Calculated properties

r2SCAN ΔSCF on r2SCAN+rVV10 geometries run on hydroxylated α-Al2O3(0001) termination with 15.3 μ-OH/nm², O atom (in C3H7AlO; bonded to C and Al) of the adsorbed product of the step O-H* + O-AlMe(OiPr)* → (O)2Al(OiPr)* + CH4 (earlier: AlMe2(OiPr) monomer binds at O-H and loses Me as CH4), coverage 0.73 per nm² (remark: not checked against measurements; the product may have lower forms) finished: chemical shift ΔE_b of the O 1s photoelectron line, taking O attached to C and Al in gas-phase AlMe₂(OiPr) as zero = -2.01 eV, initial-state part of the O 1s shift (relative to O bonded to C and Al in gaseous AlMe2(OiPr)) = -1.36 eV, final-state (screening) part of the O 1s shift (relative to O bonded to C and Al in gaseous AlMe2(OiPr)) = -0.65 eV
LAK on r2SCAN geometries run on amorphous 4:1:1 indium-gallium-zinc oxide, In atom (bonded to 5 O at 2.10 to 2.26 Å), defect-free, quenched sample 5 (remark: such values missed their lab check, which had only other elements; a learned potential made the glass) finished: QCC C_Q for In-115 = 250 MHz
LDA run on 8-formula-unit SrTiO3 perovskite supercell with 4 Ca substituted for Sr, one quasi-random cell, (111) film at +2% biaxial strain, space group P1 (remark: not checked against measurements; the perovskite cell's tilts and polarity may come from its cation order) finished: strain energy relative to the unstrained cell = 51.5 meV per formula unit
ωB97M-V/SMD//B3LYP-D4 run on transition state in the aqueous oxidation of the Si-H bond of Si(OSiH3)3-H (a cluster model of silicon's native oxide) by Br2, 3 further explicit waters, etchant at 1 mol/L, one-step oxidation; at this point: Si-O forms, H-Br forms, Si-H breaks and Br-Br breaks finished: WBI of the Si–H bond to the leaving group = 0.74, intrinsic atomic orbital (IAO) charge on the Si center = 1.67 e, IAO partial charge of the leaving hydrogen atom = -0.22 e, Si-O WBO (bond being formed) = 0.23
r²SCAN run on C diffusion along the (11-23)[1-100] symmetric tilt grain boundary in hcp Ru (remark: this method missed its lab check) finished: segregation energy from the Ru lattice interior, most stable bulk site as reference (negative = stable segregation) = -1.21 eV
optB86b-vdW on r2SCAN geometries run on AlTiN2 (I41/amd, #141), gallium-for-aluminum substitution, an ordered alloy (remark: not checked against measurements) finished: solution energy of Ga relative to bulk Ga and bulk Al = 2.80 eV
r2SCAN+rVV10 run on bare Pd(111), Si atom (in SiH; bonded to H, and to 3 Pd of the surface) of the adsorbed product of the step SiH4 → SiH3* + H*, coverage 0.95 per nm² (remark: the product may have lower forms) finished: d(Si–H) = 1.48 angstrom, shortest adsorbate–surface Si–Pd distance = 2.26 angstrom, max. Si-Pd bond length (adsorbate-substrate) = 2.32 angstrom, z coordinate relative to the highest non-hydrogen atom of the slab without adsorbate = 1.6 angstrom
optB88-vdW//rev-vdW-DF2 run on the reaction NH3* → NH2* + H* on Ir(211) precovered with 1.6 hfac per nm², 1.82 nm² cell, hfac: hexafluoroacetylacetonate (remark: not checked against measurements) finished: Δ_rE for separately adsorbed species = -0.24 eV